{"compound": "potassium yttrium hafnium nitride (KYHf2N4)", "space_group": "R-3m", "system": "temperature: 300", "method": "Boltzmann equation in PET-MAD, on a structure that the potential relaxed and DFT didn't", "coherence fraction κ_C/κ_L at 300 K (MLIP, BTE) [%]": 2.32, "4ph share of the total scattering rate of heat-carrying phonons at 300 K (phonon BTE with an ML potential) [%]": 10.1, "MFP below which phonons contribute 50% of κ_lat at 300 K (ML potential, BTE) [nm]": 20.7, "lattice thermal conductivity κ_a at 300 K (Boltzmann transport, ML potential) [W/(m·K)]": 13.74, "BTE-calculated LTC along the b axis at 300 K using a machine-learning force field (MLFF) [W/(m·K)]": 13.74, "κ_L,c(300 K) from MLIP + phonon BTE [W/(m·K)]": 3.15}